Computed values

[AM05] SbAl4BAs6 (P3m1, #156): calculated electronic band gap = 0.00 eV
[r²SCAN+rVV10] Mn7Fe2O6 (C2/m), on the lattice of Mn7Ga2O6: magnetic moment per atom = 2.17 μB per atom